Calculated properties

Calculations on CaAu2GeS4 [I222] with r2SCAN+rVV10 yield a quadrupole coupling size (Ge) of 2.68 MHz, a highest NQR line (Ge) of 0.417 MHz, a field gradient Vzz (S) of -12.6 ×10²¹ V/m², a field gradient's asymmetry (S) of 0.91, a quadrupole coupling size (S) of 21.1 MHz and a highest NQR line (S) of 11.9 MHz.
Calculations on RhZn₃Ga [#198] with DFT-r2SCAN yield a bulk modulus of 130 GPa.
With DFT-r2SCAN, we obtain for TiRh₂Pt [#123] a volume of 14 Å³/atom.
With DFT-r2SCAN, we obtain for Cs₄SrPu₃O₁₂ [#229] a magnetisation of 0.20 T.